- HgAs₂O₆ [P3̄1m, trigonal], (0001) in-plane biaxial strain of +0.75%: PET-OMat-S (machine-learned potential) energy relative to the unstrained cell 1.435 meV/atom, mean in-plane stress, positive in tension 2.520 GPa
- Al₂GaLaSb₄ [Cm, monoclinic], in the unit cell of InGaAl₂Sb₄: DFT-r2SCAN calculated band gap 0.3 eV